Computed values

Ir(111) surface with a 1/4 ML (2×2) oxygen overlayer in fcc hollow sites, surface Ir atom (bonded to 9 Ir, and to Cl of the adsorbate; 1.2 Å below the adsorbate-free surface's top heavy atom) beside intact adsorbed SiMe3Cl, surface concentration Γ = 0.98 nm⁻²; r2SCAN ΔSCF on r2SCAN+rVV10 geometries (remark: its lab check passed, but had no case like this; at best metastable, as a reacted form is lower); core-level Ir 4f7/2 binding energy (from the Fermi level, calibrated to one measured line) 60.33 eV; core-level Ir 4f7/2 binding-energy shift (relative to the substrate's own line) -0.48 eV; initial-state part of the Ir 4f7/2 shift (relative to the substrate's own line) -0.49 eV; final-state (screening) part of the Ir 4f7/2 shift (relative to the substrate's own line) 0.01 eV